Computed values

We ran DFT-r2SCAN on Ca12OsV7O32 (calcium osmium vanadium oxide) [P1] and found that its shear modulus is 34 GPa and its Young's modulus is 91 GPa.
When Bi2SnS4 (bismuth tin sulfide) [R-3m] is calculated with DFT-r2SCAN, the shear modulus is 17 GPa and the Young's modulus is 41 GPa.